Computed values

Ba2Ga3Al (space group Fmmm) / r2SCAN meta-GGA / formation energy from the elements -0.51 eV/atom
tetragonal Li$_2$FeF$_6$ (lithium iron fluoride) (space group P4$_2$/mnm) / r²SCAN+U / formation energy from the elements -2.62 eV/atom
tetragonal intermetallic V$_5$W$_2$Fe (space group I4/mmm) / r2SCAN meta-GGA / formation energy from the elements -0.05 eV/atom
RbCuMn2Cl8 (space group P-3) / r²SCAN+U+rVV10 / formation energy from the elements -1.33 eV/atom
orthorhombic Fe$_2$Co$_5$Ge (iron cobalt germanide) (space group Pbam) / r2SCAN meta-GGA / formation energy from the elements -0.06 eV/atom
orthorhombic Ba$_4$GaSi$_3$ (barium gallium silicide) (space group Pmm2) / r2SCAN meta-GGA / formation energy from the elements -0.51 eV/atom
Sc5PtZn4 (space group P4/mmm) / r2SCAN meta-GGA / formation energy from the elements -0.60 eV/atom
triclinic C$_{28}$H$_{24}$CoN$_6$O$_8$ (space group P$\bar{1}$) / r²SCAN+rVV10 / formation energy from the elements -0.27 eV/atom
monoclinic InNF (space group C2/m) / r²SCAN+rVV10 / formation energy from the elements -1.19 eV/atom
cubic intermetallic CaRh$_2$Sn (space group Fm$\bar{3}$m) / r2SCAN meta-GGA / formation energy from the elements -0.58 eV/atom
orthorhombic Tl$_3$IrF$_6$ (thallium iridium fluoride) (space group Immm) / r2SCAN meta-GGA / formation energy from the elements -1.81 eV/atom
monoclinic C$_{16}$H$_{16}$Au$_2$Cl$_4$CuN$_{10}$ (space group C2/m) / r²SCAN+rVV10 / formation energy from the elements 0.04 eV/atom
monoclinic CuNpO$_4$ (copper neptunium oxide) (space group P2$_1$/c) / r2SCAN meta-GGA / formation energy from the elements -2.24 eV/atom
monoclinic Bi$_4$V$_2$O$_{11}$ (bismuth vanadium oxide) (space group C2) / r2SCAN meta-GGA / formation energy from the elements -1.85 eV/atom
orthorhombic Sc$_3$IrGa$_2$AlGe$_2$ (space group Amm2) / r2SCAN meta-GGA / formation energy from the elements -0.89 eV/atom
tetragonal Y$_8$Ge$_5$P (space group I$\bar{4}$) / r2SCAN meta-GGA / formation energy from the elements -1.08 eV/atom
K2NpTaO6 (space group Fm-3m) / r²SCAN+U / formation energy from the elements -2.96 eV/atom
rhombohedral Sc$_8$CP$_3$Te$_3$ (space group R$\bar{3}$m) / r2SCAN meta-GGA / formation energy from the elements -1.32 eV/atom
orthorhombic calcium diselenite (CaSe$_2$O$_5$) (space group Pbca) / r2SCAN meta-GGA / formation energy from the elements -1.57 eV/atom
tetragonal Sr$_2$Pt$_4$Ga$_3$Sb (strontium platinum gallium antimonide) (space group P$\bar{4}$m2) / r2SCAN meta-GGA / formation energy from the elements -0.91 eV/atom
tetragonal Cs$_2$PtF$_5$ (cesium platinum fluoride) (space group P4/mmm) / r2SCAN meta-GGA / formation energy from the elements -2.32 eV/atom
hexagonal Cs$_6$TiS$_4$ (cesium titanium sulfide) (space group P6$_3$mc) / r²SCAN+rVV10 / formation energy from the elements -1.33 eV/atom
orthorhombic intermetallic YIn (space group Cmcm) / r2SCAN meta-GGA / formation energy from the elements -0.62 eV/atom
hexagonal intermetallic Zr$_5$CoBi$_3$ (space group P6$_3$/mcm) / r2SCAN meta-GGA / formation energy from the elements -0.45 eV/atom
hexagonal K$_6$CoSe$_4$ (potassium cobalt selenide) (space group P6$_3$mc) / r²SCAN+rVV10 / formation energy from the elements -1.16 eV/atom
monoclinic intermetallic Pd$_3$Pt$_4$Al$_2$ (space group C2/m) / r2SCAN meta-GGA / formation energy from the elements -0.59 eV/atom
monoclinic intermetallic Pd$_3$Pt$_2$Au$_4$ (space group C2/m) / r2SCAN meta-GGA / formation energy from the elements -0.03 eV/atom
monoclinic HfTi$_2$NiPd$_3$As$_4$ (space group Pm) / r2SCAN meta-GGA / formation energy from the elements -0.76 eV/atom
TlCuGa2Br8 (space group P-3) / r²SCAN+rVV10 / formation energy from the elements -0.85 eV/atom
Pd6Au5Ga (space group Immm) / r2SCAN meta-GGA / formation energy from the elements -0.24 eV/atom
cubic dicopper trioxide (Cu$_2$O$_3$) (space group Ia$\bar{3}$) / r2SCAN meta-GGA / formation energy from the elements -0.53 eV/atom
monoclinic C$_5$H$_{12}$ClNO$_2$ (space group P2$_1$) / r²SCAN+rVV10 / formation energy from the elements -0.47 eV/atom